{"formula": "ClF3 adsorbed on fluorinated wurtzite ZnO(10-10), with 11.9 F per nm²", "case": "coverage 0.75 per nm², intact", "xc": "r²SCAN+rVV10", "remark": "the surface is metastable, as it has a lower form; at best metastable, as a reacted form is lower in r2SCAN+rVV10", "net Bader charge of the adsorbate [e]": -0.08, "vacuum level shift upon adsorption [eV]": -0.42}
{"formula": "gaseous AlBr3(OMe2)", "xc": "PBE0-D3(BJ)", "dipole moment [D]": 6.21, "ε_HOMO [eV]": -7.86, "theoretical ε_LUMO − ε_HOMO [eV]": 7.24, "zero-point correction [kJ/mol]": 227.0, "S°(298 K) [J/(mol K)]": 454, "harmonic vibrational frequency of the most intense IR band [cm^-1]": 458}
{"formula": "Re_Mo+V_Se defect complex in free-standing 2H-MoSe2 single layer", "xc": "HSE06", "remark": "a hybrid suits the metal reservoir poorly; a lower bound, as the guest's own compounds aren't counted; not checked against measurements", "zero-charge defect formation energy, molybdenum-rich growth conditions, bulk hcp Re as reference phase [eV]": 2.67, "zero-charge defect formation energy, selenium-rich growth conditions, bulk hcp Re as reference phase [eV]": 1.52}
{"formula": "free-standing (101) slab of polar orthorhombic (Pca21) Hf0.5Zr0.5O2 with 8 cation layers", "case": "polar axis c, Hf and Zr in alternate planes, with 3 × (O replaced by 2 F) on each face per 37 Å² cell", "xc": "r²SCAN+rVV10", "remark": "not checked against measurements", "mean bond length of F bound to 2 cations (inside the film) [Å]": 2.17, "mean Bader charge of F bound to 2 cations (inside the film) [e]": -0.80, "mean bond length of F bound to 3 cations (inside the film) [Å]": 2.30, "mean Bader charge of F bound to 3 cations (inside the film) [e]": -0.81}
{"formula": "monoclinic HfO2", "sg": "P21/c", "case": "interstitial N next to interstitial N, charge +2, at a 3-fold site of O, C1 symmetry, local vibrational mode: the 4th highest of 4", "xc": "r²SCAN", "remark": "its lab check passed, but had no case like this", "harmonic frequency ω [cm^-1]": 956, "harmonic frequency with ¹⁵N substituted for ¹⁴N at both N atoms of the defect [cm^-1]": 941}
{"formula": "clean W(110) surface", "case": "C atom (in C8H10O2Ru; bonded to 3 C and Ru; one of 2 alike) of the adsorbed product of the step Ru(dmbd)(CO)3 → Ru(dmbd)(CO)2* + CO* (dmbd = 2,3-dimethylbutadiene), coverage 0.88 per nm²", "xc": "PBEsol ΔSCF on r²SCAN+rVV10 geometries", "remark": "its lab check passed, but had no case like this; the product may have lower forms; a charge-transfer final state, so the main line may lie higher", "C 1s core-electron binding energy (CEBE) from EF on a scale anchored to one measured line [eV]": 284.50}
{"formula": "underdense amorphous InGaZnO4 of density 5.24 g/cm³", "case": "In atom (bonded to 5 O; 2.57 Å from the defect) at interstitial H (charge +1; as a hydroxyl; nearest metals Zn at 2.4 Å, In at 2.6 Å, Zn at 2.6 Å, Zn at 2.8 Å and In at 2.9 Å)", "xc": "r²SCAN", "remark": "such values missed their lab check, which had only other elements; a learned potential made the glass", "QCC C_Q for In-115 [MHz]": 246, "quadrupolar asymmetry parameter ηQ": 0.25}
{"formula": "LaCuSi (lanthanum copper silicide)", "sg": "#194", "case": "r2SCAN structure", "xc": "HSE06", "ρ₀λ product along a (constant mean free path approximation) [×10⁻¹⁶ Ω m²]": 33.7, "product of bulk resistivity and electron mean free path for current along c, with constant mean free path [×10⁻¹⁶ Ω m²]": 87.0, "resistivity-mean free path product ρλ in the constant-λ approximation (from the orientationally averaged conductivity) [×10⁻¹⁶ Ω m²]": 42.3}